[r²SCAN, for the best-conducting or the mean polarisation] D019 Al₃Y (P6₃/mmc), wavelength: 633, thickness: 10 (remark: above a zero of ε1 at 1.27 eV that is too damped to count): lowest plasmon energy (best-conducting or mean polarization) = 14.55 eV
[r²SCAN, for the best-conducting or the mean polarisation] Al₃Hf₂Ta₂ (P6/mmm) (remark: above a zero of ε1 at 0.47 eV that is too damped to count): lowest plasmon energy (best-conducting or mean polarization) = 18.71 eV
[r²SCAN, for the best-conducting or the mean polarisation] NbPZr (Pnma) (remark: above a zero of ε1 at 0.76 eV that is too damped to count): lowest plasmon energy (best-conducting or mean polarization) = 19.46 eV
[PBEsol, for the best-conducting or the mean polarisation] Al₂C₃Hf₅ (R-3m), wavelength: 633, thickness: 10 (remark: above a zero of ε1 at 1.50 eV that is too damped to count): lowest plasmon energy (best-conducting or mean polarization) = 19.00 eV
[PBEsol, for the best-conducting or the mean polarisation] Nb2Se (C2/m), wavelength: 555, thickness: 200 (remark: above a zero of ε1 at 0.84 eV that is too damped to count): lowest plasmon energy (best-conducting or mean polarization) = 20.90 eV